Computed values

VCo2NiSi5 [P3m1, No. 156] by vdW-DF-C09 -> near-Fermi-level density of states (DOS, window half-width ≈ 0.2 eV) 0.248 states/eV per atom
TaRhNiCu [I-4m2, No. 119], (100) surface plane, thickness t = 3.8 Å by WC -> near-Fermi-level density of states (DOS, window half-width ≈ 0.2 eV) 0.940 states/eV per atom
Fe6ZrGe4 [R-3m, No. 166], (0001) surface plane, thickness t = 13.1 Å by GGA-PBEsol (remark: not the ground state) -> near-Fermi-level density of states (DOS, window half-width ≈ 0.2 eV) 0.969 states/eV per atom, electron spin polarization in an energy window around EF -23.39 %, largest atomic spin magnetic moment 2.081 μ_B
YCu4Zn2 [I4/mmm, No. 139], (101) surface plane, thickness t = 3.9 Å by HISS -> near-Fermi-level density of states (DOS, window half-width ≈ 0.2 eV) 0.413 states/eV per atom